Calculated properties

Within DFT (r2SCAN), Na3La9Gd4Ru4I20 (P1) is found to have a magnetic moment of 0.0 Bohr magnetons per atom.